| compound | space group | case | theory | net spin moment [μB/atom] |
|---|---|---|---|---|
| TiCrIrZn | F-43m | (110) surface, 8.5 Å film | DFT (PBEsol) | 0.7 |
| CrGe2F6 | #2 | 2D sheet, 2-layer | LDA+U | 0.4 |
| Co2Ge | - | slab cut parallel to the (100) plane, around 7 angstroms thick, outermost cobalt swapped out for platinum | r2SCAN meta-GGA | 0.8 |
| NiAg2Cu4 | R3m | (11-20) surface, 6.6 Å film | DFT (PBEsol) | 0.0 |